First-principles data

Formula, Symmetry, Case, Theory, Result
Nb2PdTa8, C2/m, -, r2SCAN meta-GGA, lattice constant a 16.66 Å; lattice constant b 3.318 Å; lattice constant c 7.315 Å; density 14.81 g/cm³; mean distance to the nearest neighbour 2.836 Å; β of the conventional cell 105.2 °
CoIrRu, P3m1, -, DFT (PBEsol), lattice constant a 2.665 Å; lattice constant c 12.43 Å; density 15.30 g/cm³; mean distance to the nearest neighbour 2.556 Å; shortest distance from Ru to its first shell of neighbours 2.524 Å; longest distance from Ru to its first shell of neighbours 2.670 Å
Bi2MnS4, C2/m, spins ferromagnetic, r2SCAN meta-GGA, lattice constant a 12.71 Å; lattice constant b 3.920 Å; lattice constant c 14.89 Å; density 5.940 g/cm³; mean distance to the nearest neighbour 2.592 Å; β of the conventional cell 115.0 °
SSn5Te4, Imm2, at 4 GPa, DFT (PBEsol), lattice constant a 4.270 Å; lattice constant b 30.15 Å; lattice constant c 4.310 Å; density 6.798 g/cm³; mean distance to the nearest neighbour 2.928 Å; shortest distance from S to its first shell of neighbours 2.784 Å